When NbAu5Cd [Cm] is calculated with r²SCAN, the net magnetization is 0.0 μB/atom.